{"formula": "HfGa", "sg": "Cmcm", "xc": "r2SCAN", "net magnetic moment μ [Bohr magnetons per atom]": 0.00}